Computed values

When AuCuSn₂ (space group P-3m1) is calculated with DFT-LDA, the near-Fermi-level density of states (DOS, window half-width ≈ 0.2 eV) is 0.309 states/eV per atom, the mean Fermi speed is 11.71 10⁵ m/s, the free-carrier plasma energy averaged over all directions is 8.034 eV, the in-plane Drude plasma frequency is 8.465 eV, the ω_p ∥ c is 7.093 eV and the ρ × λ (directional average) is 9.529 10⁻¹⁶ Ω m².

When γ-CuTi-type ZrAg is calculated with DFT (PBEsol), the phonon-limited basal-plane resistivity at 300 K is 14.11 uOhm cm, the ρ_c (phonon-limited, 300 K) is 15.89 uOhm cm, the electron-phonon mass enhancement parameter λ is 0.269 and the electronic MFP λ_e (T = 300 K) is 9.205 nm.

When YGaN₂ (space group P3m1) is calculated with DFT (PBEsol), the compression modulus is 129 GPa.

We ran PET-OMat-S (machine-learned potential) on double perovskite Ba2MgWO6 (space group Fm-3m) (at 5 GPa) and found that its direction-averaged lattice contribution to the thermal conductivity at 300 K is 8.576 W m⁻¹ K⁻¹ and its directionally averaged lattice thermal conductivity at 300 K without isotope scattering is 8.681 W m⁻¹ K⁻¹.

We ran PBE+U on zinc germanium nitride (space group R-3m) (-1% equibiaxial strain in (0001)) and found that its strain energy is 3.170 meV/atom and its mean in-plane stress σ_∥ (positive = tensile) is -5.437 GPa.

We ran r2SCAN meta-GGA on ZrHf₂C₃ (space group P-3m1) and found that its volumetric mass density is 10.59 g/cm^3, its mean nearest-neighbour distance is 2.325 Å, its lattice parameter along the a axis is 3.296 Å, its c-axis length is 8.071 Å and its avg. NN distance at the Hf site (6 neighbors) is 2.322 Å.

We ran DFT (PBE) on CsCl-type LiAg (remark: doubtful) and found that its mean Fermi speed is 8.930 10⁵ m/s.

We ran DFT (PBEsol) on Na4HCl3 (space group Pm-3m) (remark: doubtful: the cell and its end members may not have kept one structure) and found that its mixing energy relative to NaCl and NaH in the Fm-3m structure is 40.59 meV/atom.

When B₂NP (space group P3m1) (under uniaxial strain of +0.8% in the [1-100] direction) is calculated with DFT (PBEsol) (remark: doubtful: the gap is so narrow that the bands may be crossed or inverted), the calculated lowest direct bandgap is 0.828 eV.

We ran r2SCAN meta-GGA on BaCu₂Se₂ (space group I4/mmm) (-0.5% equibiaxial strain in (001)) and found that its strain energy is 0.420 meV/atom and its mean in-plane stress σ_∥ (positive = tensile) is -0.513 GPa.

We ran r2SCAN meta-GGA on Mg2TiSiO6 (space group R3) and found that its calculated electronic band gap is 4.05 eV.

When unstrained SiC (β, sphalerite, F-43m) is measured, the band gap is 2.3 eV (298 K). We ran PBE0 on 3C-silicon carbide (under uniaxial strain of +1% in the [110] direction) and found that its calculated electronic band gap is 2.89 eV.